First-principles data

I2 Mg2 Se1, sulfur incorporated on the selenium sublattice (S_Se) in a sheet, substitution level 1/7 by WC → electron affinity 3.41 eV
Al4 As3 In1 Sb2(100) surface (C2, No. 5), 18.8 Å thick film by DFT (PBEsol) → electron affinity 4.34 eV
Cu1 In1 O3(11-20) surface (R3m, No. 160), 10.2 Å thick film by DFT (r2SCAN) (remark: doubtful: the cells may differ in a second way, such as a distortion that only some of them made, so their differences needn't come from the stated change) → electron affinity 5.73 eV
I1 Na1 Ni1 O6(11-20) surface (P312, No. 149), 9.9 Å thick film by DFT (PBEsol) → electron affinity 6.38 eV
Mg2TaN3 (C2/c), (110) surface, 14.9 Å film by HLE17 → electron affinity 3.07 eV
Pb1 Se2 Sr1(11-20) surface (R-3m, No. 166), 8.7 Å thick film by DFT (r2SCAN) → electron affinity 2.36 eV
O1 Po1 Sr2(001) surface (P4/nmm, No. 129), 9.5 Å thick film by rev-vdW-DF2 → electron affinity 2.51 eV
AgAlO2 (I-42d), (110) surface, 10.5 Å film by HISS → electron affinity 4.05 eV
Ag1 Ba1 Bi1 Te3(010) surface (P21/m, No. 11), 6.8 Å thick film by r²SCAN+rVV10 → electron affinity 3.62 eV
InBP2 (P3m1), (11-20) surface, 9.0 Å film by DFT (PBEsol) → electron affinity 4.30 eV
Co1 O4 V1(100) surface (C2/m, No. 12), 5.5 Å thick film by BEEF-vdW → electron affinity 7.23 eV
O4 Sn1 Sr2(110) surface (Cmce, No. 64), 13.0 Å thick film by TASK → electron affinity 1.20 eV
Sb2S3 (P21/m), sheet, 2 layers by DFT-LDA → electron affinity 4.21 eV
LaCu2F6 (C2/m), (010) surface, 8.1 Å film by hybrid DFT (HSE06) → electron affinity 4.61 eV
Ir1 P1 Te1(010) surface (Pca21, No. 29), 6.1 Å thick film by hybrid DFT (HSE06) → electron affinity 4.03 eV
Cd2 Hg1 Se5 Zn2(11-20) surface (R3m, No. 160), 4.2 Å thick film by HISS → electron affinity 3.53 eV
Hg1 Se1(100) surface (Pmmn, No. 59), 6.5 Å thick film by HISS+SOC → electron affinity 4.55 eV
Ca2 Mg1 S3(001) surface (Immm, No. 71), 11.6 Å thick film by r²SCAN+D3(BJ) → electron affinity 1.48 eV
K3NbSe2Te2 (Fmm2), (110) surface, 20.2 Å film by hybrid DFT (HSE06) → electron affinity 3.53 eV
Ge2 Si3(110) surface (C2/c, No. 15), hydrogen-terminated film, 4.7 Å thick by HSEsol → electron affinity 2.50 eV
Al2 As1 In1 P2(100) surface (I-4m2, No. 119), 6.0 Å thick film by hybrid DFT (HSE06) → electron affinity 4.74 eV
Se1 Te1 Zr1 (Cm, No. 8), 2D slab, 1L by r²SCAN+D3(BJ) → electron affinity 4.95 eV
Br6 Cd1 Mn2 (C2/m, No. 12), 2D slab, 2 layers thick by hybrid DFT (HSE06) → electron affinity 3.25 eV
Al1 Bi2 Ga1(110) surface (I-42d, No. 122), 4.5 Å thick film by DFT (PBEsol) → electron affinity 3.73 eV
La2 O1 S2(010) surface (Cmc21, No. 36), 22.9 Å thick film by hybrid DFT (HSE06) → electron affinity 2.44 eV
Ge1 S2 Se2 Sn1 (Cm, No. 8), 2D slab, 1L by rev-vdW-DF2 (remark: doubtful) → electron affinity 5.61 eV
Ca1 P4(010) surface (P21/c, No. 14), 5.2 Å thick film by vdW-DF3-opt2 → electron affinity 4.67 eV
Br4 Ca1 Rb2(100) surface (C2/m, No. 12), 12.2 Å thick film by r²SCAN+rVV10+SOC → electron affinity 1.37 eV
Sb6S4Se2Te3, neutral S-on-Se antisite (3-fold site) in a sheet, 30-atom cell by hybrid DFT (HSE06) (remark: doubtful) → electron affinity 4.28 eV
Cd1 S1 Te2 Zn2(11-20) surface (P3m1, No. 156), 6.4 Å thick film by HSE12 → electron affinity 3.29 eV
CoTeMoO6 (P21212), sheet, 1 layer by rVV10 (remark: not the ground state) → electron affinity 5.72 eV
Cs1 Li1 Pb1 Se2, (001) surface slab, ~10 Å thick, indexed on the ordered crystal's axes, outermost Cs replaced by Tl by mTASK → electron affinity 2.44 eV